Simulation summary

Pt<sub>3</sub>Rh<sub>3</sub>V<sub>2</sub> (space group P-6m2); r2SCAN (remark: metallic, and in good metals electrons carry most of the heat); Pugh's ratio B/G: 2.47; speed of longitudinal sound waves: 5.25 km s⁻¹; v<sub>t</sub>: 2.69 km s⁻¹; mean acoustic wave velocity: 3.01 km s⁻¹; Debye temperature: 372 K; theoretical minimum κ<sub>L</sub>: 1.0 W/mK
Ni<sub>4</sub>Ag<sub>3</sub>CaO<sub>12</sub> (space group Im-3); r2SCAN+U (remark: metallic, and in good metals electrons carry most of the heat); Pugh's ratio B/G: 1.98; speed of longitudinal sound waves: 6.75 km s⁻¹; v<sub>t</sub>: 3.71 km s⁻¹; mean acoustic wave velocity: 4.13 km s⁻¹; Debye temperature: 572 K; theoretical minimum κ<sub>L</sub>: 1.7 W/mK
Ni<sub>5</sub>Ca<sub>6</sub>O<sub>15</sub> (space group P2<sub>1</sub>); r2SCAN+U; Pugh's ratio B/G: 1.96; speed of longitudinal sound waves: 6.69 km s⁻¹; v<sub>t</sub>: 3.69 km s⁻¹; mean acoustic wave velocity: 4.11 km s⁻¹; Debye temperature: 544 K; theoretical minimum κ<sub>L</sub>: 1.5 W/mK
YSi (space group Pnma); r2SCAN (remark: metallic, and in good metals electrons carry most of the heat); Pugh's ratio B/G: 1.31; speed of longitudinal sound waves: 6.49 km s⁻¹; v<sub>t</sub>: 3.99 km s⁻¹; mean acoustic wave velocity: 4.40 km s⁻¹; Debye temperature: 469 K; theoretical minimum κ<sub>L</sub>: 1.0 W/mK
AmNa<sub>3</sub>F<sub>8</sub> (space group I4/mmm); r2SCAN; Pugh's ratio B/G: 2.09; speed of longitudinal sound waves: 4.07 km s⁻¹; v<sub>t</sub>: 2.20 km s⁻¹; mean acoustic wave velocity: 2.46 km s⁻¹; Debye temperature: 312 K; theoretical minimum κ<sub>L</sub>: 0.86 W/mK
Nb3MnFe8 (space group R3m); r2SCAN (remark: metallic, and in good metals electrons carry most of the heat); Pugh's ratio B/G: 1.75; speed of longitudinal sound waves: 6.11 km s⁻¹; v<sub>t</sub>: 3.48 km s⁻¹; mean acoustic wave velocity: 3.87 km s⁻¹; Debye temperature: 485 K; theoretical minimum κ<sub>L</sub>: 1.3 W/mK
K<sub>2</sub>Pt(H<sub>2</sub>O<sub>2</sub>)(CN)<sub>4</sub> (space group C2/c); r2SCAN; Pugh's ratio B/G: 2.36; speed of longitudinal sound waves: 3.20 km s⁻¹; v<sub>t</sub>: 1.66 km s⁻¹; mean acoustic wave velocity: 1.86 km s⁻¹; Debye temperature: 221 K; theoretical minimum κ<sub>L</sub>: 0.58 W/mK
MoVF<sub>6</sub> (space group R-3); r2SCAN+U; Pugh's ratio B/G: 1.08; speed of longitudinal sound waves: 4.08 km s⁻¹; v<sub>t</sub>: 2.63 km s⁻¹; mean acoustic wave velocity: 2.88 km s⁻¹; Debye temperature: 363 K; theoretical minimum κ<sub>L</sub>: 0.93 W/mK